Computed values

r²SCAN+rVV10 gives Pd5Ca4P5 (space group Cmcm, #63) a shear modulus of 43 GPa and a Young's modulus of 114 GPa. r²SCAN+rVV10 gives KScS2O8 (space group C2/m, #12) a shear modulus of 22 GPa and a Young's modulus of 55 GPa. DFT (r2SCAN) predicts that CuGeAsS (space group Pca2_1, #29) has a shear modulus of 39 GPa and a Young's modulus of 101 GPa. DFT (r2SCAN) gives Pd8Fe (space group I4/mmm, #139) a shear modulus of 65 GPa and a Young's modulus of 175 GPa. r²SCAN+rVV10 gives Th3PtTe2 (space group C2/m, #12) a shear modulus of 37 GPa and a Young's modulus of 95 GPa. DFT (r2SCAN) gives Ga2GeS (space group I-42d, #122) a shear modulus of 38 GPa and a Young's modulus of 96 GPa. DFT (r2SCAN) gives CaSi2O5 (space group P-1) a shear modulus of 83 GPa and a Young's modulus of 208 GPa. r²SCAN+rVV10 predicts that Sn2CdBeAs4 (space group I-4, #82) has a shear modulus of 34 GPa and a Young's modulus of 87 GPa.